We ran r2SCAN meta-GGA on AlGa<sub>7</sub>SiAs<sub>7</sub> [P1] (widely separated impurity pair) (remark: doubtful: the cells may differ in a second way, such as a distortion that only some of them made, so their differences needn't come from the stated change) and found that its pair association energy (negative favors association) is 0.168 eV. We ran GGA-PBEsol on Cu<sub>7</sub>GaPt<sub>8</sub> [P2/m] (widely separated impurity pair) (remark: doubtful: the cell, or its vacuum, may be too small for this result) and found that its pair association energy (negative favors association) is 0.084 eV.